{"compound": "dihafnium nitride (Hf2N)", "space_group": "No. 141", "method": "rSCAN", "density of states N(E) averaged over approximately E_F ± 0.2 eV [states/eV per atom]": 0.401}
{"compound": "Ti4AuC2As", "space_group": "No. 187", "method": "PBEsol", "enthalpy of formation [eV/atom]": -0.84}
{"compound": "Ga2SiSe", "space_group": "No. 122", "method": "MACE-MPA-0+D3(BJ) (machine-learned potential)", "frequency of the lowest Γ-point optical mode (negative values denote imaginary frequencies) [cm-1]": 51.21}
{"compound": "K2CdSnI6", "space_group": "No. 146", "system": "+2% biaxial strain in the (0001) plane, other dimensions held", "method": "GLLB-SC", "electron band mass [m₀]": 0.39}
{"compound": "BaCaSnO4", "space_group": "No. 36", "system": "on the lattice of BaSrSnO4", "method": "HSE06", "calculated lowest direct bandgap [eV]": 4.248}
{"compound": "HI3", "space_group": "No. 11", "system": "at 1.5 GPa", "method": "sX-LDA", "calculated energy gap [eV]": 0.97}
{"compound": "In2Si2P3Br3", "system": "sheet, on the lattice of Al2Si2P3Br3", "method": "PBEsol", "remark": "doubtful", "CBM depth below vacuum [eV]": 4.25}
{"compound": "Nb2MoO8", "space_group": "C2/m", "method": "WC", "density of states N(E) averaged over approximately E_F ± 0.4 eV [states/eV per atom]": 0.180}
{"compound": "CaCuZnGe2", "space_group": "No. 119", "method": "PET-OMat-S (machine-learned potential)", "VRH shear modulus G [GPa]": 37.80, "Hill-averaged Young's modulus [GPa]": 95.82, "second-order elastic constant C11 [GPa]": 126.1, "second-order elastic constant C12 [GPa]": 27.67, "second-order elastic constant C13 [GPa]": 42.56, "second-order elastic constant C33 [GPa]": 144.9}
{"compound": "InSbTe2", "space_group": "P4/mmm", "method": "r2SCAN", "remark": "doubtful: the k-mesh, or the interpolation on it, may be too coarse", "VRH shear modulus G [GPa]": 16.88, "Hill-averaged Young's modulus [GPa]": 45.43, "second-order elastic constant C11 [GPa]": 64.78, "second-order elastic constant C13 [GPa]": 29.74, "second-order elastic constant C33 [GPa]": 91.03}
{"compound": "C6H4Br2O2S", "space_group": "No. 7", "system": "+2% biaxial strain in the (001) plane, other dimensions held", "method": "LDA", "calculated energy gap [eV]": 2.86}
{"compound": "rhodium aluminide (RhAl)", "space_group": "No. 198", "method": "PBEsol", "isotropic aggregate V_P [km/s]": 6.295, "v_t (polycrystal) [km/s]": 3.351, "Debye temperature (elastic) [K]": 466.5}